- Pb0.491Ca0.509S in Fm-3m, random alloy: r²SCAN+rVV10 V/N 24.6 Å^3/atom